GGA-PBE run on Ho2Co3GaSn4 (space group Cmc21, orthorhombic) finished: lattice parameter a = 4.248 Å, b lattice parameter = 25.67 Å, c = 6.977 Å
r²SCAN run on Ni2Cu3Al3 (space group C2/m, monoclinic), +1.5% isotropic strain within the (010) plane finished: lattice parameter a = 8.686 Å, b lattice parameter = 3.908 Å, crystallographic density Dx = 6.491 g/cm3, average nearest-neighbor distance = 2.415 Å